Simulation summary

Task: estimate the PBEsol result for 2H delafossite AgInO2.
Answer: elastic tensor component C33 316.9 GPa, elastic tensor component C44 11.49 GPa and VRH Poisson's ratio 0.382

Task: estimate the PBEsol result for Al3ReZr3Si2 [P-62m].
Answer: elastic tensor component C33 248.2 GPa, elastic tensor component C44 101.2 GPa, VRH Poisson's ratio 0.252, longitudinal wave velocity of the polycrystalline aggregate 6.249 km/s, v_t (polycrystal) 3.596 km/s and Debye temperature (elastic) 462.8 K

Q: What does r2SCAN+rVV10 give for SiSb [R3m]?
A: The elastic tensor component C33 is 24.99 GPa, the elastic tensor component C44 is 11.71 GPa and the VRH Poisson's ratio is 0.212.

Q: What does PBEsol give for Hf3C2N [P-3m1]?
A: The elastic tensor component C33 is 503.9 GPa, the elastic tensor component C44 is 209.0 GPa, the VRH Poisson's ratio is 0.192, the longitudinal wave velocity of the polycrystalline aggregate is 6.305 km/s, the v_t (polycrystal) is 3.895 km/s and the Debye temperature (elastic) is 558.8 K.